First-principles data

## monoclinic GaAlBP$_{3}$ (Cm)
PET-OMAD-S (machine-learned potential) results
average volume per atom: 17.0 Å3/atom

## PtNiPb2O6 (R3)
r2SCAN results
average volume per atom: 12.5 Å3/atom